Mg2RhAs (space group F-43m) / DFT (r2SCAN) / theoretical density: 5.86 g/cm3 / energy of cohesion: 3.22 eV/atom / Fermi-level density of states: 0.223 per eV per atom